phonons at Γ and the response to a field (r2SCAN+U) predicts that O1-nickel dioxide (P-3m1) (temperature: 600, bands: hse06, carriers: electrons, doping: 19) has a total (electronic + ionic) dielectric constant passed to AMSET of 11.7 and an effective polar optical phonon energy ħω_po of 86 meV.
r2SCAN+rVV10 gives InCsSe2 (C2/c) a modulus of rigidity (G) of 10 GPa and a tensile modulus of 26 GPa.
optB86b-vdW predicts that Bi2RuSb2I2 (Cm) has a formation energy per atom of -0.18 eV/atom.
DFT (r2SCAN) predicts that W4IrC3 (P-6m2) has a modulus of rigidity (G) of 246 GPa and a tensile modulus of 608 GPa.